{"formula": "orthorhombic ordered Ga0.5Al0.5P0.75As0.25", "sg": "#35", "case": "neutral antisite Al on the As sublattice (Al_As), 32-atom supercell, referenced to the pure elements", "xc": "WC", "remark": "doubtful: it includes the strain energy of another functional's geometry", "ΔEf [eV]": 3.58}
{"formula": "Cd3HgS4", "sg": "P1", "case": "neutral S vacancy (site 1 of 8), 32-atom cell, from the pure elements", "xc": "r2SCAN+D3(BJ)+SOC", "remark": "doubtful: it includes the strain energy of another functional's geometry", "ΔEf [eV]": 2.21}
{"formula": "Nb2CuC MAX phase", "case": "neutral C vacancy (V_C), 32-atom supercell, referenced to the pure elements", "xc": "OFR2", "remark": "doubtful: it includes the strain energy of another functional's geometry", "ΔEf [eV]": 2.56}
{"formula": "rhombohedral VZn3Ga3", "sg": "#166", "case": "neutral vanadium interstitial, 28-atom supercell, referenced to the pure elements", "xc": "PBEsol", "ΔEf [eV]": 0.24}